Formula & Case & Functional & Remark & Result \\
\hline
Ga$_2$O$_3$ (amorphous) & Ga atom (bonded to 4 O; 3.00 Å from the defect) at an O vacancy holding one H (charge -1; as H on metal; the missing O was bonded to 3 Ga; nearest metals Ga at 1.7 Å, Ga at 1.9 Å, Ga at 2.1 Å, Ga at 3.1 Å and Ga at 3.3 Å) & r²SCAN & such values missed their lab check; a learned potential made the glass; metals trap two of the electrons; includes a lasting rearrangement of the glass & quadrupole coupling C_Q of ⁷¹Ga 20.4 MHz; field-gradient asymmetry η 0.25 \\
a-InGaO (In:Ga = 1:2) & Ga atom (with a share of the trapped electrons; neighbours O at 1.87, 1.99 and 2.07 Å; nearest metal In at 2.62 Å; 1.78 Å from the defect) at an O vacancy holding one H (charge -1; as H on metal; the missing O was bonded to 2 In and 1 Ga; nearest metals In at 1.6 Å, Ga at 1.8 Å, In at 2.5 Å, Ga at 3.1 Å and Ga at 3.3 Å) & HSE06 on r²SCAN geometries & such values missed their lab check; a learned potential made the glass; metals trap two of the electrons, and in HSE06 such forms are almost never as stable as charge +1 & quadrupole coupling C_Q of ⁷¹Ga -40.8 MHz; field-gradient asymmetry η 0.15 \\
low-density a-InGaZnO$_4$ (ρ = 5.53 g/cm³) & Ga atom (bonded to 4 O; 3.43 Å from the defect) at an O vacancy with one H 2.7 Å away (charge -1; as H on metal; the missing O was bonded to 1 Ga and 2 Zn; the metals nearest to the vacant site are Ga at 1.4 Å, Zn at 1.8 Å, Ga at 2.9 Å, Zn at 3.4 Å and Ga at 3.7 Å) & LAK on r²SCAN geometries & such values missed their lab check; a learned potential made the glass; metals trap two of the electrons, and in HSE06 such forms are almost never as stable as charge +1 & quadrupole coupling C_Q of ⁷¹Ga -16.5 MHz \\
amorphous In-Ga-Zn oxide (In:Ga:Zn = 1:4:1) & Ga atom (bonded to 4 O; to 5 O without the defect; 2.57 Å from the defect) at an O vacancy (charge 0; the missing O was bonded to 1 In and 2 Ga; nearest metals Ga at 1.8 Å, In at 1.8 Å, Ga at 2.6 Å, Ga at 3.3 Å and Ga at 3.3 Å) & HSE06 on r²SCAN geometries & such values missed their lab check; a learned potential made the glass; the sign means little, as η is near 1 & quadrupole coupling C_Q of ⁷¹Ga 14.3 MHz \\
a-GaZnO (Ga:Zn = 5:1) & Ga atom (bonded to 4 O; 3.38 Å from the defect) at interstitial H (charge +1; as a hydroxyl; nearest metals Ga at 2.3 Å, Ga at 2.3 Å, Ga at 2.5 Å, Ga at 3.3 Å and Ga at 3.3 Å) & HSE06 on r²SCAN geometries & such values missed their lab check; a learned potential made the glass & quadrupole coupling C_Q of ⁷¹Ga 19.7 MHz \\
a-InGaO (In:Ga = 1:5) & Ga atom (bonded to 4 O; to 5 O without the defect; 3.41 Å from the defect) at interstitial H (charge +1; as a hydroxyl; nearest metals Ga at 2.4 Å, Ga at 2.6 Å, Ga at 2.9 Å, Ga at 2.9 Å and In at 3.1 Å) & LAK on r²SCAN geometries & such values missed their lab check; a learned potential made the glass; includes a lasting rearrangement of the glass & quadrupole coupling C_Q of ⁷¹Ga -19.8 MHz \\
a-GaZnO (Ga:Zn = 1:2) & Ga atom (with a share of the trapped electrons; neighbours O at 1.94, 1.94 and 2.02 Å; nearest metal Zn at 2.43 Å; 1.6 Å from the defect) at an O vacancy holding one H (charge -1; as H on metal; the missing O was bonded to 1 Ga and 2 Zn; nearest metals Zn at 1.5 Å, Ga at 1.6 Å, Zn at 1.9 Å, Ga at 3.2 Å and Zn at 3.2 Å) & HSE06 on r²SCAN geometries & such values missed their lab check; a learned potential made the glass; metals trap two of the electrons, and in HSE06 such forms are almost never as stable as charge +1 & quadrupole coupling C_Q of ⁷¹Ga -29.5 MHz; field-gradient asymmetry η 0.78 \\
a-InGaO (In:Ga = 2:1) & Ga atom (bonded to 5 O; 3.04 Å from the defect) at interstitial H (charge -1; as H on metal; nearest metals Ga at 1.7 Å, In at 1.9 Å, Ga at 3.0 Å, In at 3.2 Å and In at 3.4 Å) & HSE06 on r²SCAN geometries & such values missed their lab check; a learned potential made the glass; the structure isn't a minimum in HSE06; usually not the lowest form at this charge & quadrupole coupling C_Q of ⁷¹Ga -22.6 MHz \\